Simulation summary

dinickel phosphide (space group P-62m) was studied in rev-vdW-DF2, where its Ni spin moment equals 0.00 μ_B.
Ba3NiTa2O9 (space group P-3m1) was studied in r²SCAN+D4, where its Ni spin moment equals 1.69 μ_B.
Within MS2, NiSO4 (space group Cmcm) is found to have a Ni spin moment of 1.67 μ_B. Experiment gives NiSO4 (Cmcm) an ordered moment of 2.1 μB (CrVO4 type, for Ni, neutron diffraction).
Within LDA, rhombohedral nickel sulphide is found to have a Ni spin moment of 0.00 μ_B. As measured, NiS (nickel arsenide structure, P63/mmc) has an ordered moment of 1.7 μB (for Ni, low-temperature antiferromagnetic phase).